CsCoMn2O6 (space group C2/m, monoclinic) | r²SCAN+U | calculated energy gap: 2.5 eV
SrCaSi2N4 (space group P2_1, monoclinic) | HSE06 | calculated energy gap: 4.7 eV